First-principles data

crystal, space group, system, functional, remark, formation energy [eV]
Zr₅Sb₃, No. 193, "neutral Sb-on-Zr antisite defect (Sb_Zr) (8-fold site), 48-atom cell, Sb-rich", HSE06, doubtful: it includes the strain energy of another functional's geometry, 1.2
HfTaAl₄, No. 216, "neutral missing Ta atom (V_Ta), 24-atom cell, from the pure elements", r2SCAN-L, -, 2.5
GeSi2, Amm2, "neutral Ge vacancy (next to 1 Ge and 3 Si), 36-atom cell, Ge-rich", MS1, doubtful: it includes the strain energy of another functional's geometry, 4.3
Y4CNO2, I4/mmm, "neutral C vacancy, 32-atom cell, from the pure elements", PBEsol, -, 1.2
ordered W₀.₅Mo₀.₅Se₂, No. 187, "neutral Mo self-interstitial (Moᵢ), 24-atom cell, from the pure elements", MS1, doubtful: it includes the strain energy of another functional's geometry, 4.3
Hf₃AlC₂ MAX phase, -, "neutral missing Hf atom (V_Hf) (6-fold site), 36-atom cell, from the pure elements", PET-MAD-S 1.6 (machine-learned potential), -, 7.0
AlB₂As₃, No. 156, "neutral As-on-Al antisite defect (As_Al), 54-atom cell, from the pure elements", SevenNet-0 (machine-learned potential), -, 0.6
SrCuInSe₃, No. 11, "neutral missing In atom (V_In), 24-atom cell, from the pure elements", r2SCAN, -, 3.4
Mn₃Fe₃Ge₂, No. 187, "neutral B interstitial (Bᵢ), 24-atom cell, from the pure elements", PBEsol, -, 0.3
FeAlF₆, No. 163, "neutral Al-on-Fe antisite defect (Al_Fe), 48-atom cell, from the pure elements", r2SCAN, -, -4.9
BeZnTe₂, No. 26, "neutral Zn-on-Te antisite defect (Zn_Te) (site 1 of 2), 32-atom cell, from the pure elements", HSE06, -, 4.3
Mo3VS5Se3, P3m1, "neutral Mo vacancy (site 1 of 3), 36-atom cell, from the pure elements", r2SCAN+D3(BJ), -, 6.1